First-principles data

Task: estimate the HSE06+D3 result for B3 H2 N3 [Pm, No. 6].
Answer: volume 8.9 Å³/atom

Task: estimate the a calculation of effective masses (r²SCAN on HSE06's structure, without spin-orbit coupling) result for Cu1 La4 Li1 O8 [Cmmm, No. 65] (remark: or more).
Answer: electron mass in the heaviest direction 50 mₑ